DFT results

* CsMo₃S₃ (213̄0) (P6₃/m): r2SCAN+rVV10 surface energy σ 0.4 J/m2
* Hf₂Pt₂InSb (P4̄m2): DFT (PBEsol) net spin moment 0.0 Bohr magnetons per atom
* Ru₃OsGa₄Al₄ (P3₂12): r2SCAN meta-GGA heat of formation -0.6 eV/atom
* Zn₂Ge₂AsP₃ (101) (C2): r2SCAN meta-GGA surface energy σ 0.9 J/m2
* ReIr (Pmma): r2SCAN meta-GGA shear elastic modulus 247 GPa, E-modulus 616 GPa
* Sc₂SnN (P6₃/mmc): r2SCAN meta-GGA net spin moment 0.0 Bohr magnetons per atom
* BaAg₂O₂ (I4₁/amd): r2SCAN meta-GGA calculated minimum vertical gap between the valence and conduction bands 2.17 eV
* Cs6Ta5ReOCl2F32 (P1), (201) surface: r2SCAN+rVV10 surface energy σ 0.2 J/m2
* AgAl₂SbTe₂ (I4̄m2): r2SCAN+rVV10 D_calc 4.98 g/cm³, formation energy with respect to competing phases 22 meV per atom, cohesive energy 3.40 eV/atom
* orthorhombic LuAlO₃: r2SCAN meta-GGA κph,a (300 K, r2SCAN BTE) 10.37 W/m·K, b-axis κl at T = 300 K obtained by solving the BTE with the r²SCAN functional 11.55 W/m·K, κL,c(300 K) from DFT (r2SCAN) + phonon BTE 11.40 W/m·K, phonon mean-free-path at a normalised accumulated thermal conductivity of 0.5 at 300 K (Peierls–Boltzmann equation, r²SCAN) 93.0 nm, Tr(κL)/3 of the isotopically pure material at 300 K (BTE, r2SCAN functional) 11.14 W/m·K, four-phonon scattering rate of heat-carrying phonons normalized to their total rate at 300 K (Boltzmann equation, r2SCAN functional) 5.8 %; vs experiment: thermal conductivity = 11 W/(m K) (perovskite, 298 K, undoped, average of literature values)
* MgPt₅Si (P4/mmm), spin-orbit: if heavy: the bands' velocities (r2SCAN, with PBEsol's spin-orbit correction) plasma frequency (r2SCAN, with any SOC correction) 4.34 eV
* Mg3NbN3F (R3m): r2SCAN meta-GGA LSPR quality factor −ε′/ε″ (λ = 633 nm) 0.00, power reflection coefficient at 633 nm 16 %, average interband ε2 from 800 to 2500 nm 4.9, average C_abs/V of a small sphere in water (λ = 700–1350 nm) 7.1 μm² per μm³, average C_abs/V of a small sphere in water (λ = 400–700 nm) 5.4 μm² per μm³